First-principles data

| Formula | Symmetry | Method | Calculated smallest direct gap [eV] |
|---|---|---|---|
| Li2Si4O9 | Pmc21 | HSE06 | 7.29 |